Simulation summary

[r2SCAN+rVV10] P6_3/mmc Ti2AlC(0001)/P4/mmm TiAl(110) stack: work of interfacial separation = 3.58 J/m², minimum atom–atom distance between film and substrate = 2.65 Å, Φ(film) − Φ(substrate) = 0.62 eV
[r2SCAN+rVV10] Ia-3 Y2O3(110)/Pm-3m RuAl(110) stack (remark: an idealized interface; this method failed its lab check): inverse interface capacitance (electronic and ionic response) = 0.0 m²/F, relaxed-ion EOT penalty = 0.0 Å
[r2SCAN+rVV10] Fm-3m SrTe(100)/P-3m1 SrMg2N2(0001) stack: work of interfacial separation = 0.49 J/m², minimum atom–atom distance between film and substrate = 2.69 Å, interface dipole potential step ΔV = 0.20 eV
[r2SCAN+rVV10] Pmc2_1 AlGaN2(010)/Fm-3m Ni(100) stack (remark: an idealized interface; this method failed its lab check): inverse interface capacitance (electronic and ionic response) = -1.1 m²/F, relaxed-ion EOT penalty = -0.4 Å